Computed values

gas-phase dissociation GaMe3(SMe2) → GaMe3 + Me2S by PBE0-D3(BJ)//ωB97X-D3(BJ) (remark: not checked against measurements) → D_0 0.58 eV
gas-phase dissociation Zr(MeCp)Me(OMe) → ZrMe(OMe) + MeCp by r2SCAN-D4//ωB97X-D3(BJ) (remark: not checked against measurements; a ground state's spin is unsure) → D_0 4.39 eV
the gas-phase dissociation In(acac) → In + acac, acac: acetylacetonato by ωB97M-V//ωB97X-D3(BJ) (remark: not checked against measurements) → D_0 3.84 eV
gas-phase atomization of GeCl to Ge + Cl by PBE0-D3(BJ)//ωB97X-D3(BJ) (remark: not checked against measurements; an atom's spin-orbit lowering may be too small) → D_0 4.09 eV
dissociation of gaseous CrO2(OH)2 into CrO2(OH) and OH by B2GP-PLYP-D3(BJ)//ωB97X-D3(BJ) (remark: not checked against measurements; the double hybrid and the other functionals disagree; spin-contaminated) → D_0 6.22 eV
the gas-phase dissociation AlH2(iBu) → AlH2 + iBu by r2SCAN-D4//ωB97X-D3(BJ) (remark: not checked against measurements) → D_0 3.01 eV
vapor-phase elimination of atomic Br from TiCl3Br to give TiCl3 by r2SCAN-D4//ωB97X-D3(BJ) (remark: not checked against measurements) → D_0 3.52 eV
the gas-phase dissociation Rh(CO)(N2) → Rh(CO) + N2 by PBE0-D3(BJ)//ωB97X-D3(BJ) (remark: not checked against measurements) → D_0 0.87 eV